## Cd4S3Te [Cmmm, No. 65]
PBEsol results
lowest Γ-point phonon frequency excluding acoustic modes (imaginary reported as negative): -42.99 cm-1

## Na2AgTlF6 [R3]
HSE06 results
a: 5.872 Å
length of lattice vector c: 15.57 Å
volumetric mass density: 5.059 g/cm3
mean nearest-neighbour distance: 2.218 Å
minimum distance from Tl to its nearest neighbors: 2.155 Å
maximum distance from Tl to its first-shell neighbors: 2.197 Å